Simulation summary

Crystal; Symmetry; Case; Theory; D(E) averaged from about 0.2 eV below to about 0.2 eV above E_F [states/eV per atom]
CuAu₂Y₃Mg₃; P6̄2m, no. 189; -1.2% isotropic strain within the (112̄0) plane; BEEF-vdW; 0.767
ZrY₂C₃; P3̄m1, no. 164; -; r2SCAN meta-GGA; 0.596
Pb₂SnLa₆; Amm2, no. 38; lattice parameters set to La₆GePb₂ values; LAK; 0.855
Bi₂STeH₂; P3̄m1, no. 164; -; r2SCAN meta-GGA; 0.048